Calculated properties

[DD-r2SCANH] Al₆P₅As [C222], uniaxial strain ∥ [010]: +2.4%, transverse dimensions constant: calculated band gap = 2.35 eV
[HSE06] MgPb₃Sn₂Te₆ [C2/m], under 4 GPa pressure: calculated band gap = 0.66 eV
[LDA] KCaBr₃ (potassium calcium bromide) [Cmcm]: calculated band gap = 4.05 eV
[HSE06] NbIrSi [F4̄3m]: calculated band gap = 1.16 eV
[HSE06] Mo₃SSe₅ [P3m1]: calculated band gap = 0.00 eV
[GW (G0W0@r2SCAN)] BeMg₃S₄ [I4̄2m]: calculated band gap = 5.17 eV
[HISS+SOC] tetragonal perovskite barium titanate, -2.4% equibiaxial strain in (110): calculated band gap = 4.01 eV [lab value: unstrained BaTiO3 (P4mm): band gap 3.1 eV (single crystal)]
[PBEsol] ordered Ga₀.₅Al₀.₅Sb [R3m], under 1 GPa pressure: calculated band gap = 0.37 eV
[LDA (VWN)] Cu₇In [Fm3̄m]: calculated band gap = 0.00 eV
[HSE06] TaGaOCl4 [C2]: calculated band gap = 2.67 eV
[ωB97X] Li₂TeIBr₅ [Cm], uniaxial strain ∥ [100]: +2%, transverse dimensions constant: calculated band gap = 6.68 eV
[HSE06] CsLuS2 [R-3m]: calculated band gap = 3.05 eV